First-principles data

optPBE-vdW gives P substituting for S in Pd3S (space group Cmcm) (6.25% P) a density of states N(E) averaged over approximately EF ± 0.4 eV of 0.586 states/eV per atom.
HSE06 hybrid DFT gives the Hf_Ta defect in Mo1 Nb3 Ta1 W3 (space group R3m) (1 out of 4) a density of states N(E) averaged over approximately EF ± 0.4 eV of 0.667 states/eV per atom.
HSE06 hybrid DFT gives the V_Sc^0 defect in P1 S4 Sc4 (space group I4/m) (36 atoms per supercell) a density of states N(E) averaged over approximately EF ± 0.4 eV of 0.133 states/eV per atom.
HSE06 hybrid DFT gives Cr1 Ga4 (space group R-3m) a density of states N(E) averaged over approximately EF ± 0.4 eV of 0.128 states/eV per atom.
rev-vdW-DF2 gives a neutral Se-on-S antisite (site 2 of 6) in Mo3VS6Se2 (space group Pm) (24-atom cell) a density of states N(E) averaged over approximately EF ± 0.4 eV of 0.341 states/eV per atom.
vdW-DF-C09 gives the V_Cu^0 defect (site 3 of 5) in Ag1 Cu8 Sn3 (space group C2) (48 atoms per supercell) a density of states N(E) averaged over approximately EF ± 0.4 eV of 0.273 states/eV per atom.
HSE06 hybrid DFT predicts that Al1 Hf1 Pd5 (space group P4/mmm) has a density of states N(E) averaged over approximately EF ± 0.4 eV of 0.143 states/eV per atom.
BEEF-vdW predicts that the V_Cu^0 defect in C2 Cu1 N1 Zr4 (space group R-3m) (32 atoms per supercell) has a density of states N(E) averaged over approximately EF ± 0.4 eV of 0.559 states/eV per atom.
DFT (PBEsol) gives the Cd_i^0 defect in Cd2 Eu1 Sb2 (space group P-3m1) (30 atoms per supercell) (remark: doubtful) a density of states N(E) averaged over approximately EF ± 0.4 eV of 0.828 states/eV per atom.
BEEF-vdW predicts that Au4 Ca3 Zn7 (space group P-1) has a density of states N(E) averaged over approximately EF ± 0.4 eV of 0.410 states/eV per atom.
r2SCAN meta-GGA gives Al5 Pt1 Ti1 (space group P4/mmm) a density of states N(E) averaged over approximately EF ± 0.4 eV of 0.441 states/eV per atom.
DFT (PBEsol) gives the C_N defect (site 2 of 2) in N6 Sc5 Zr1 (space group C2/m) (1 out of 18) a density of states N(E) averaged over approximately EF ± 0.4 eV of 0.098 states/eV per atom.
vdW-DF-cx predicts that the In_Ir defect in Ir1 Sn2 (space group Fm-3m) (1 out of 8) has a density of states N(E) averaged over approximately EF ± 0.4 eV of 0.350 states/eV per atom.
DFT (PBEsol) gives the Zr_Hf defect in C5 Hf2 Nb2 Ti1 (space group R-3m) (25% Zr-doped) a density of states N(E) averaged over approximately EF ± 0.4 eV of 0.260 states/eV per atom.
HSE06 hybrid DFT predicts that the Ba_i^0 defect in Ba2 Ca1 O6 Ta1 (space group C2/m) (30 atoms per supercell) has a density of states N(E) averaged over approximately EF ± 0.4 eV of 0.415 states/eV per atom.
DFT (PBEsol) gives MnFe2Pd4Ni5 (space group P4/mmm) a density of states N(E) averaged over approximately EF ± 0.4 eV of 0.896 states/eV per atom, a spin polarization near the Fermi level of -37.87 % and a largest on-site spin moment of 3.288 μB.